DFT results

Si(100)-(2×1), with one H on each dimer atom, reaction Si-H* + SiH(NMe2)3 → Si-SiH(NMe2)2* + HNMe2 (ligand exchange on a hydrogen-ended surface), 1.18 nm² cell; ωB97M-V//r²SCAN+rVV10 (remark: not checked against measurements); adsorption energy before reaction (negative if bound) -0.66 eV; reaction energy (from the separated reactants to the separated products) 0.09 eV; reaction energy (from the separated reactants to the adsorbed products, before desorption) -0.27 eV; desorption energy of the gaseous product 0.36 eV
aqueous cleavage of the Si-Si bond of Si(SiH3)(CH3)(OH)-SiH3 (a cluster model of silicon with carbon) by HF, 3 extra explicit H2O, [etchant] = 1 M, direct, adduct-free alternative to the lowest pathway found; DLPNO-CCSD(T)/CBS//B3LYP-D4 plus ωB97M-V/SMD solvation (remark: this method missed its lab check); Gibbs energy barrier at 25 °C (largest rise from the reactants or any minimum reached first) 103.2 kJ/mol
clean (100)-oriented MgO surface, F atom (bonded to C, and to Mg of the surface; one of 2 alike) of intact adsorbed CF2, surface coverage 0.71 nm⁻²; r²SCAN ΔSCF on r²SCAN+rVV10 geometries (remark: its lab check passed, but had no case like this; at best metastable, as a reacted form is lower); core-level F 1s binding energy (from the vacuum level of the adsorbate-free surface, calibrated to one measured line) 690.57 eV
gas-phase reaction SnMe3(NHiPr) → SnMe3 + NHiPr; ωB97M-V//PBE0-D3(BJ) (remark: not checked against measurements); bond dissociation enthalpy at 298 K 297.5 kJ/mol; Gibbs energy of reaction at 298 K and 1 bar 242 kJ/mol; Gibbs energy of reaction at 500 K and 1 bar 202 kJ/mol; Gibbs energy of reaction at 700 K and 1 bar 162 kJ/mol
amorphous TiO2 with 4.1 OH per nm², HfCl4 adsorbed on a full inhibitor layer of ethanol (bound by EtOH + OH* → C2H5O* + H2O; 4.1 per nm²), 1.46 nm² cell; optB88-vdW//r²SCAN+rVV10 (remark: not checked against measurements; includes a rearrangement of the surface; one patch of a glass that a learned potential made); molecular adsorption energy (negative if bound) -1.80 eV
the reaction SiF3N(CH3)2* → SiF2N(CH3)2* + F* on Si-terminated NiSi2(111); optB88-vdW//rev-vdW-DF2 (remark: the same calculation in rev-vdW-DF2 missed its lab check; DFT didn't follow the whole path); activation barrier from the adsorbed reactant 0.60 eV; energy of the transition state relative to the gas-phase reactant -0.01 eV
B20 RhSn, r2SCAN-relaxed structure; r²SCAN; mean Fermi velocity 3.39 ×10⁵ m/s
Σ13(510)[001] symmetric tilt GB in fcc Ir; r²SCAN; shortest Ir-Ir distance 2.33 Å
amorphous InGaZnO4, O atom (of a hydroxyl; neighbours Zn at 1.96 Å (which has 4 O), Ga at 2.08 Å (5 O), Zn at 2.31 Å (5 O); H at 0.970 Å; 0.97 Å from the defect) at interstitial H (charge -1; as a hydroxyl; nearest metals Zn at 2.4 Å, Ga at 2.4 Å, Zn at 2.7 Å, In at 3.1 Å and In at 3.3 Å); r²SCAN ΔSCF (remark: a learned potential made the glass; metals trap two of the electrons, and in HSE06 such forms are almost never as stable as charge +1; includes a lasting rearrangement of the glass; without the cell's charged background, about 0.2 eV higher per unit of positive charge); core-level O 1s binding-energy shift (relative to its element's mean in the defect-free film) 1.46 eV
dimerized Ge(100)-(2×1) slab with one Ge–OH and one Ge–H bond per dimer (all Ge–OH on the same side of the row), loss peak (mostly the O-H stretch of OH bonded to Ge) in the infrared difference spectrum (after less before, reacting groups only, field normal to the surface, 20 cm-1 line width) of the step O-H* + Hf(NEtMe)4 → O-Hf(NEtMe)3* + HNEtMe, in-plane cell area of 1.3 nm²; r²SCAN+rVV10 (remark: not checked against measurements; this method's intensities are noisy on Si and Ge, and weak ones by twofold or more; the product may have lower forms); infrared intensity lost (per cell, as that of one line of the same height) 35 km/mol
vacancy-compensated Ni-doped Pca2₁ HfO₂, Ni on 9.38% of cation sites and vacancies on 4.69% of O sites, σ = 0, single SQS configuration, Hf₂₉Ni₃O₆₁; HSE06 (remark: not checked against measurements); Hill bulk modulus 195 GPa; Hill shear modulus 89 GPa
Cu_3 on clean tetragonal W₂N(001) (β-Mo₂N structure), lowest-energy structure found, unreacted with the surface; r²SCAN+rVV10 (remark: this method missed its lab check; the slab's magnetism may be an artefact; the surface is metastable, as it has a lower form); energy per atom relative to the bulk metal 0.25 eV; binding energy per atom against free atoms (positive if bound) 3.89 eV
amorphous Ga-Zn oxide (Ga:Zn = 1:1), O atom (bonded to 1 Ga and 3 Zn; 2.89 Å from the defect) at an O vacancy holding one H (charge +1; as H on metal; the missing O was bonded to 3 Ga; nearest metals Ga at 1.7 Å, Ga at 2.0 Å, Ga at 2.7 Å, Zn at 3.2 Å and Zn at 3.2 Å); r²SCAN (remark: not checked against measurements; a learned potential made the glass; without the cell's charged background, about 0.2 eV higher per unit of positive charge; with the core hole its sign may differ); initial-state O 1s binding-energy shift (relative to its element's mean in the defect-free film) 0.49 eV; initial-state O 1s binding-energy shift (relative to the same atom without the defect) 0.10 eV
Si–N bond cleavage by aqueous HF₂⁻ in the silicon nitride cluster model SiF₃-NHSi(OH)₃, 3 additional explicit water molecules, 1 M etchant, associative mechanism; ωB97M-V/C-PCM//B3LYP-D4 (remark: this method missed its lab check); Gibbs energy of the reactant complex relative to the separated reactants (25 °C) 9.1 kJ/mol; Gibbs energy of the first intermediate relative to the separated reactants (adduct, 25 °C) -23.6 kJ/mol; Gibbs energy of the second transition state relative to the separated reactants (H transfer, 25 °C) 6.1 kJ/mol; Gibbs energy of the second intermediate relative to the separated reactants (adduct, 25 °C) -21.1 kJ/mol; Gibbs energy of the third transition state relative to the separated reactants (Si-O forms, 25 °C) -10.2 kJ/mol; Gibbs energy of the third intermediate relative to the separated reactants (adduct, 25 °C) -59.5 kJ/mol
4H-carborundum, Sn interstitial (Snᵢ), lowest-energy state along the hop path; PBEsol (remark: depends on the cell's size; not checked against measurements); lowest principal value of the elastic dipole (positive if it expands the crystal) (charge 0) 20.2 eV; middle principal value of the elastic dipole (positive if it expands the crystal) (charge 0) 30.0 eV; highest principal value of the elastic dipole (positive if it expands the crystal) (charge 0) 51.9 eV
BuPO3H2 adsorbed on α-cristobalite SiO2(101) with 2.4 OSiMe3 and 2.4 OH per nm², molecular adsorption, coverage 0.61 nm⁻²; r²SCAN+rVV10 (remark: distant slab atoms move, so it may depend on the cell's size; one of several forms of this termination); net Bader charge on the adsorbate -0.01 e; vacuum level shift on adsorption -0.15 eV
β-Si3N4(0001) with 6.0 Si-H and 6.0 NH per nm², band of the N-H stretch of NH bonded to two Si (9 modes per cell), in-plane cell area of 1.5 nm²; PBEsol (remark: not checked against measurements; rough, from few k-points); infrared intensity (per cell, summed over both in-plane directions) 30 km/mol
vacuum-separated HfO₂ (101) slab containing 8 cation planes and constructed from the non-centrosymmetric orthorhombic structure (space group Pca2_1), polar c direction, ε∥ = -3% (biaxial), each 34 Å² cell carrying 1 extra OH⁻ on its positive surface and 1 extra H⁺ on its negative surface; r²SCAN+rVV10 (remark: not checked against measurements); change from the bulk in the spacing between cation layers 7 and 8 (counted from the polarization's positive face) -9.1 %
bare (10-10)-oriented GaN surface, recoil ejection of N from the surface, kick 50° from the outward normal at a random open azimuth to the N atom, which has 3 N-Ga bonds to the surface and is outermost, 0.99 nm² cell at 0 K; RPBE on r²SCAN geometries (remark: not checked against measurements); frozen-atom removal energy (to take neutral N far away with every atom frozen) 6.42 eV
BN [F-43m], interstitial Cr; r²SCAN (remark: a lower state may be missing); local moment on the Cr atom (charge +1, in its PAW sphere) 0.74 μB
w-ZnO with a 180° domain wall on (11-20), armchair-type inversion domain boundary (IDB); HSE06 on r²SCAN+rVV10 geometries (remark: not checked against measurements; small changes of the gap are unreliable); calculated band gap (of a single domain, on the supercell's k-mesh) 2.52 eV; calculated band gap (with the walls, on the supercell's k-mesh) 2.53 eV; valence band edge relative to a single domain's 0.03 eV; conduction band edge relative to a single domain's 0.03 eV
titanium disilicide [Fddd], Pt replacing Ti at a stacking fault with (001) fault plane, displacement vector 1/4[110], lattice parameters b < a < c; RPBE on r²SCAN geometries (remark: not checked against measurements); segregation energy (on the site nearest the fault plane, negative if bound) -0.248 eV
nitrogen incorporated in place of oxygen in an amorphous oxide of In, Ga and Zn in the atomic ratio 1:1:4, EF = E_CBM, μ referenced to ½N₂ and ½O₂; HSE06 (remark: a learned potential made the glass; not checked against measurements, and a related check on crystals missed); standard deviation over sites of the formation energy (charge +1) 0.33 eV; standard deviation over sites of the formation energy (charge -1) 0.33 eV
dissociation of adsorbed CH₂CHCH into adsorbed C₂H₂ and CH₂ on the Si-terminated CoSi₂(111) surface; rev-vdW-DF2 (remark: not checked against measurements); reaction energy (each species adsorbed separately) 0.05 eV